When Li5Tl2 (space group R-3m) (r2SCAN structure) is calculated with HSE, the ρλ along the a axis at constant λ is 12.7 ×10⁻¹⁶ Ω m², the resistivity–mean free path product for transport along c, constant-λ approximation is 13.0 ×10⁻¹⁶ Ω m² and the resistivity-mean free path product ρλ in the constant-λ approximation (from the orientationally averaged conductivity) is 12.8 ×10⁻¹⁶ Ω m².
We ran r²SCAN on L12 Pt3In (space group Pm-3m, cubic) (relaxed using the r2SCAN functional) and found that its product of bulk resistivity and electron mean free path, ρ₀λ, for constant mean free path is 9.75 ×10⁻¹⁶ Ω m².
We ran GGA-PBEsol on intermetallic CaGa4 (space group I4/mmm, tetragonal) (relaxed using the r2SCAN functional) and found that its ρλ along the a axis at constant λ is 16.3 ×10⁻¹⁶ Ω m², its resistivity–mean free path product for transport along c, constant-λ approximation is 44.6 ×10⁻¹⁶ Ω m² and its resistivity-mean free path product ρλ in the constant-λ approximation (from the orientationally averaged conductivity) is 20.7 ×10⁻¹⁶ Ω m².
We ran r2SCAN + SOC on the yttrium magnesium germanide Y2MgGe2 (space group P4/mbm, tetragonal) (relaxed using the r2SCAN functional) and found that its ρλ along the a axis at constant λ is 47.0 ×10⁻¹⁶ Ω m², its resistivity–mean free path product for transport along c, constant-λ approximation is 23.8 ×10⁻¹⁶ Ω m² and its resistivity-mean free path product ρλ in the constant-λ approximation (from the orientationally averaged conductivity) is 35.5 ×10⁻¹⁶ Ω m².